Simulation summary

orthorhombic ordered PbS$_{0.75}$Se$_{0.25}$ (Pmmn), (100) facet, 8.4 Å thin film by WC -> E$_{vac}$ − E$_{VBM}$ 4.43 eV
ullmannite-type IrSbS, (001) facet, 6.0 Å thin film by r2SCAN+rVV10 -> E$_{vac}$ − E$_{VBM}$ 5.10 eV
plumbous iodide, tin incorporated on the lead sublattice in a sheet, 1/12 substitution by DFT-r2SCAN -> E$_{vac}$ − E$_{VBM}$ 6.33 eV
monoclinic AlInTe$_{3}$ (Cc), (010) facet, 12.9 Å thin film by DFT-HSE06 -> E$_{vac}$ − E$_{VBM}$ 5.48 eV
orthorhombic Cd$_{3}$S$_{2}$Te (Imm2), (100) facet, 8.5 Å thin film by EV93 -> E$_{vac}$ − E$_{VBM}$ 5.43 eV
trigonal Na3ScBr6 (0001) surface (P-31c, no. 163), 6.5 Å film by DFT-HSE06 -> E$_{vac}$ − E$_{VBM}$ 7.24 eV
monoclinic TiNa$_{2}$O$_{3}$ (C2/c), (001) facet, 5.0 Å thin film by HSE12s -> E$_{vac}$ − E$_{VBM}$ 5.97 eV
Y2SSeH2 (P-3m1), (11-20) surface, 9.4 Å film by WC -> E$_{vac}$ − E$_{VBM}$ 4.86 eV
monoclinic Ga$_{2}$In$_{3}$P$_{2}$As$_{3}$ (Cm), (010) facet, 6.2 Å thin film by DFT-r2SCAN -> E$_{vac}$ − E$_{VBM}$ 5.28 eV
tetragonal Ga$_{2}$InAs$_{2}$Sb (I-4m2), (100) facet, 10.5 Å thin film by DFT-r2SCAN -> E$_{vac}$ − E$_{VBM}$ 4.82 eV
orthorhombic AgScSe$_{2}$ (P2$_{1}$2$_{1}$2$_{1}$), (001) facet, 6.5 Å thin film by vdW-DF-cx -> E$_{vac}$ − E$_{VBM}$ 6.13 eV
SnS2 (R-3m), sheet, 3 layers by rVV10 -> E$_{vac}$ − E$_{VBM}$ 6.77 eV [observed: SnS2 (P-3m1): ionisation energy 6.44 eV (single crystal, 300 K, slight surface contamination, possible band bending, XPS)]
BaSrCl4 (R-3m), (11-20) surface, 10.0 Å film by rMS-RPBEl -> E$_{vac}$ − E$_{VBM}$ 6.23 eV
monoclinic GaMgAs (C2), (001) facet, 22.5 Å thin film by rMGGAC -> E$_{vac}$ − E$_{VBM}$ 3.60 eV
monoclinic Y$_{2}$OBr$_{2}$ (C2/m), freestanding sheet, 1 ML by r2SCAN+D3(BJ) -> E$_{vac}$ − E$_{VBM}$ 4.33 eV
CaK$_{2}$Br$_{4}$, (100) thin film, thickness: approx. 12 Å, indexing: ordered cell by rev-vdW-DF2 -> E$_{vac}$ − E$_{VBM}$ 6.35 eV
monoclinic LaSeO$_{3}$F (P2$_{1}$/m), (001) facet, 20.1 Å thin film by TASK -> E$_{vac}$ − E$_{VBM}$ 5.29 eV
orthorhombic Ag$_{2}$BaSiSe$_{2}$Te$_{2}$ (Fmm2), (110) facet, 3.6 Å thin film by rMS-RPBEl -> E$_{vac}$ − E$_{VBM}$ 5.20 eV
monoclinic ordered Hg$_{0.5}$Zn$_{0.5}$Se (Cm), (010) facet, 8.3 Å thin film by r2SCAN+rVV10 -> E$_{vac}$ − E$_{VBM}$ 5.77 eV
HgHI (P1), sheet, 2 layers by HSEsol -> E$_{vac}$ − E$_{VBM}$ 6.63 eV
RhTeBr (P3m1), sheet, 1 layer by rVV10 (remark: doubtful) -> E$_{vac}$ − E$_{VBM}$ 5.42 eV
tetragonal hafnium germanate (P4/nbm), (100) facet, 12.7 Å thin film by DFT (LDA) -> E$_{vac}$ − E$_{VBM}$ 7.81 eV
tetragonal ordered MgSe$_{0.5}$Te$_{0.5}$ (I-42d), (110) facet, 8.8 Å thin film by optB86b-vdW -> E$_{vac}$ − E$_{VBM}$ 6.01 eV
CoSnF6 (R-3), (10-10) surface, 4.5 Å film by HSE12 -> E$_{vac}$ − E$_{VBM}$ 8.35 eV
IrSb2 (P21/c), (010) surface, 6.6 Å film by DFT-r2SCAN -> E$_{vac}$ − E$_{VBM}$ 4.75 eV
Li2HCl (R-3m), (11-20) surface, 15.0 Å film by DFT (LDA) -> E$_{vac}$ − E$_{VBM}$ 5.61 eV
AlGa$_{3}$PSb$_{3}$, (11-20) thin film, thickness: approx. 8 Å, indexing: ordered cell by DFT-HSE06 (remark: doubtful: this k-mesh is coarse for a metal) -> E$_{vac}$ − E$_{VBM}$ 5.20 eV
scandium oxide chloride, iodine incorporated on the chlorine sublattice in a sheet, 1/8 substitution by DFT-PBEsol (remark: doubtful) -> E$_{vac}$ − E$_{VBM}$ 7.10 eV
orthorhombic ordered CdS$_{0.4}$Se$_{0.6}$ (Imm2), (100) facet, 4.2 Å thin film by DFT-PBEsol -> E$_{vac}$ − E$_{VBM}$ 5.80 eV
monoclinic ordered MoSe$_{0.5}$S$_{1.5}$ (Pm), freestanding sheet, 2-layer by DFT (LDA) (remark: doubtful) -> E$_{vac}$ − E$_{VBM}$ 5.97 eV
monoclinic CdPb$_{5}$Se$_{6}$ (C2/m), (010) facet, 19.1 Å thin film by DFT-HSE06 -> E$_{vac}$ − E$_{VBM}$ 4.88 eV
orthorhombic RbO$_{4}$Br (Pnma), (100) facet, 9.4 Å thin film by DFT-PBEsol -> E$_{vac}$ − E$_{VBM}$ 7.18 eV